clean (100) surface of TiN, reaction Ru(tmm)(CO)3 → Ru(tmm)(CO)2* + CO* (Ru(tmm)(CO)3 = tricarbonyl(trimethylenemethane)ruthenium) at a full inhibitor layer of octylphosphonic acid (bound by OctPO3H2 → PC8H18O3* + ½ H2; 5.0 per nm²), less one molecule per cell,, 1.78 nm² surface unit cell / rev-vdW-DF2//r2SCAN+rVV10 (remark: not checked against measurements; from a constrained structure, not a true saddle) / transition-state level, with the zero of energy at the separated reactants: 3.28 eV / ΔETS = ETS(with inhibitor) − ETS(without inhibitor), best site on each surface: 3.58 eV
amorphous HfO2 with 6.7 OH per nm², HfCl4 adsorbed on a full inhibitor layer of pivalic acid (bound by tBuCOOH + OH* → C5H9O2* + H2O; 3.3 per nm²), 1.19 nm² cell, gas at 10 Pa / transition-state theory on HSE06-D3(BJ)//r2SCAN+rVV10 (remark: not checked against measurements; it binds more strongly between the inhibitors; one patch of a glass that a learned potential made; rates may be too high at low temperature; with estimated vibrations) / log₁₀ of the equilibrium fractional surface coverage of the undissociated molecule at 250 °C, reactions excluded: -8.1
O-Ru(cymene)(chd·H)*-decorated amorphous SiO₂ (4.1 OH per nm²), made by O-H* + Ru(cymene)(chd) → O-Ru(cymene)(chd·H)*, reaction Ru(cymene)(chd·H)* + H2 → Ru(chd·H)(H2)* + cymene (with further changes of bonds), 1.45 nm² surface unit cell, gas-phase pressure of 10 Pa / transition-state theory on r2SCAN+rVV10 (remark: not checked against measurements; a lower path may exist; one patch of a glass that a learned potential made; other bonds change too; the precursor's own reaction is doubtful; the saddle covers only part of the step; the slab has a lower form; with estimated vibrations) / log10 of the back-reaction rate constant in s⁻¹ at 250 °C: 8.6
bare Cu(111) surface, reaction [C6H5N]H* + Al(iBu)3 → [C6H5N]Al(iBu)2* + isobutane (Al(iBu)3 = triisobutylaluminium) at a full inhibitor layer of aniline (bound by aniline → C6H6N* + ½ H2; 5.4 per nm²), less one molecule per cell,, 1.48 nm² surface unit cell / r2SCAN+rVV10 (remark: not checked against measurements; a lower path may exist; from a constrained structure, not a true saddle) / transition-state level, with the zero of energy at the separated reactants: 2.43 eV / energy barrier with respect to the adsorbed state: 3.09 eV
amorphous Al₂O₃ surface with an OH density of 7.2 nm⁻², reaction C8H11O2Si* + H* → C6H6 + C2H6O2Si* at a full inhibitor layer of trimethoxy(phenyl)silane (bound by SiPh(OMe)3 + H* → SiC8H11O2* + CH4O; 1.8 per nm²), 1.11 nm² surface unit cell / transition-state theory on ωB97M-V//r2SCAN+rVV10 (remark: r2SCAN+rVV10 missed its lab check on layers' densities and losses; one patch of a glass that a learned potential made; the slab has a lower form; with estimated vibrations) / log10 of the forward reaction rate constant in s⁻¹, T = 250 °C: -1.2
bare W(110) surface, reaction HfCl4 → HfCl3* + Cl* at a full inhibitor layer of (tert-butyl)(dimethylamino)dimethylsilane (bound by SiMe2(tBu)(NMe2) → SiC8H20N* + ½ H2; 2.0 per nm²), less one molecule per cell,, 1.48 nm² surface unit cell / r2SCAN+rVV10 / length of the reacting Hf–Cl bond in the transition-state structure: 3.15 Å / length of the reacting Cl–W bond in the transition-state structure: 3.22 Å
bare Ru(0001) surface, reaction Ru(EtCp)2 → C14H17Ru* + H* (by C-H scission; Ru(EtCp)2 = bis(ethylcyclopentadienyl)ruthenium) at a full inhibitor layer of phenylphosphonic acid (bound by PhPO3H2 → PC6H6O3* + ½ H2; 1.9 per nm²), less one molecule per cell,, 1.57 nm² surface unit cell, gas-phase pressure of 10 Pa / transition-state theory on optB88-vdW//r2SCAN+rVV10 (remark: not checked against measurements; with estimated vibrations) / Ea(from adsorbed state, 250 °C) in the Arrhenius rate law: 0.14 eV / log10 of the first-order rate constant for reaction of the adsorbed species, in s⁻¹, at 250 °C: 11.7 / log10 of the back-reaction rate constant in s⁻¹ at 250 °C: 6.8 / lg of the reactive collision probability at the surface at 250 °C: 0.0
(0001)-oriented β-Si₃N₄ surface functionalized with chlorine at 6.0 atoms/nm² and NH at 6.0 groups/nm², RuO4 adsorbed, 1.50 nm² surface unit cell / r2SCAN+rVV10 / Δμ per cell on adsorption (positive for positive end outward): -0.04 e Å / ΔE_ZPE of adsorption: 0.01 eV / entropy change upon adsorption within the harmonic approximation, T = 250 °C, p = 1 bar: -132 J/(mol K)
bare Pt(111) surface, reaction MoO2(acac)2 → MoO2(acac)* + acac* (MoO2(acac)2 = bis(acetylacetonato)dioxomolybdenum), 1.67 nm² surface unit cell / r2SCAN+rVV10 (remark: this method missed its lab check on barriers; a lower path may exist; a structure isn't fully relaxed; the saddle covers only part of the step) / energy barrier with respect to the adsorbed state: 1.64 eV / transition-state level, with the zero of energy at the separated reactants: -0.99 eV